DFT results

alpha-aluminium oxide in R-3c, nearest-neighbor Mg<sub>Al</sub>–V<sub>O</sub> pair, charge -1, atom: Al with 5 O at 1.88 to 2.08 Å, 1.7 Å from the defect
functional: r2SCAN ΔSCF
remark: such values missed their lab check, which had only other elements
Al 2p core-level shift relative to the perfect crystal: -1.11 eV
initial-state contribution to the Al 2p core-level shift relative to the perfect crystal: -0.51 eV
final-state term of the Al 2p CLS (referenced to the defect-free bulk): -0.60 eV